## La2IrGa3 (space group Cm, monoclinic)
r²SCAN results
lanthanum 5d occupation number per atom: 2.1
lanthanum 5d band centre (filled states only, Fermi level at zero): -2.33 eV
lanthanum 4f occupation number per atom: 0.2
lanthanum 4f band centre (filled states only, Fermi level at zero): -1.54 eV
iridium 5d occupation number per atom: 8.0
iridium 5d band centre (filled states only, Fermi level at zero): -2.52 eV

## Hg3O(AsO4) (space group P21/c, monoclinic)
r²SCAN results
oxygen 2p occupation number per atom: 5.1
occupied O 2p band center relative to the valence band maximum: -2.83 eV

## MgTiO3 perovskite (space group Pnma, orthorhombic)
r²SCAN results
titanium 3d occupation number per atom: 2.0
occupied Ti 3d band center relative to the valence band maximum: -3.28 eV
oxygen 2p occupation number per atom: 5.1
occupied O 2p band center relative to the valence band maximum: -2.27 eV

## Na2TlYI6 (space group R3, rhombohedral)
r2SCAN+rVV10 results
thallium 6s occupation number per atom: 2.0
occupied Tl 6s band center relative to the valence band maximum: -3.82 eV
thallium 6p occupation number per atom: 1.0
yttrium 4d occupation number per atom: 1.7
iodine 5p occupation number per atom: 5.4
occupied I 5p band center relative to the valence band maximum: -1.45 eV

## SrSO4 (space group Cmcm, orthorhombic)
r²SCAN results
sulfur 3p occupation number per atom: 1.2
occupied S 3p band center relative to the valence band maximum: -5.90 eV
oxygen 2p occupation number per atom: 4.9
occupied O 2p band center relative to the valence band maximum: -2.59 eV

## AgBO2 (space group Cc, monoclinic)
r²SCAN results
silver 4d occupation number per atom: 9.8
occupied Ag 4d band center relative to the valence band maximum: -3.02 eV
boron 2p occupation number per atom: 1.1
occupied B 2p band center relative to the valence band maximum: -6.75 eV
oxygen 2p occupation number per atom: 5.0
occupied O 2p band center relative to the valence band maximum: -4.95 eV

## CaMgBi3 (space group Pbcm, orthorhombic)
r2SCAN+rVV10 results
bismuth 6s occupation number per atom: 1.9
bismuth 6s band centre (filled states only, Fermi level at zero): -10.85 eV
bismuth 6p occupation number per atom: 3.8
bismuth 6p band centre (filled states only, Fermi level at zero): -2.44 eV

## Sr4PdBi2Sb2 (space group C2/m, monoclinic)
r2SCAN+rVV10 results
palladium 4d occupation number per atom: 9.6
palladium 4d band centre (filled states only, Fermi level at zero): -3.00 eV
bismuth 6s occupation number per atom: 1.9
bismuth 6s band centre (filled states only, Fermi level at zero): -10.93 eV
bismuth 6p occupation number per atom: 3.9
bismuth 6p band centre (filled states only, Fermi level at zero): -2.41 eV

## LuRuH4 (space group Ama2, orthorhombic)
r²SCAN results
hydrogen 1s occupation number per atom: 1.1
hydrogen 1s band centre (filled states only, Fermi level at zero): -6.67 eV

## Sc4Rh2ZnGa (space group R-3m, rhombohedral)
r²SCAN results
scandium 3d occupation number per atom: 1.9
scandium 3d band centre (filled states only, Fermi level at zero): -2.11 eV
rhodium 4d occupation number per atom: 8.4
rhodium 4d band centre (filled states only, Fermi level at zero): -2.71 eV
zinc 3d occupation number per atom: 9.9
zinc 3d band centre (filled states only, Fermi level at zero): -7.49 eV

## MoC3OS2Cl7 (space group Pc, monoclinic)
r2SCAN+U+rVV10 results
molybdenum 4d occupation number per atom: 3.8
occupied Mo 4d band center relative to the valence band maximum: -3.86 eV
carbon 2p occupation number per atom: 2.3
occupied C 2p band center relative to the valence band maximum: -5.76 eV
oxygen 2p occupation number per atom: 4.4
occupied O 2p band center relative to the valence band maximum: -3.95 eV

## TiCoPt2 (space group P4/mmm, tetragonal)
r²SCAN results
titanium 3d occupation number per atom: 2.8
titanium 3d band centre (filled states only, Fermi level at zero): -2.99 eV
cobalt 3d occupation number per atom: 7.7
cobalt 3d band centre (filled states only, Fermi level at zero): -2.33 eV
platinum 5d occupation number per atom: 8.9
platinum 5d band centre (filled states only, Fermi level at zero): -4.34 eV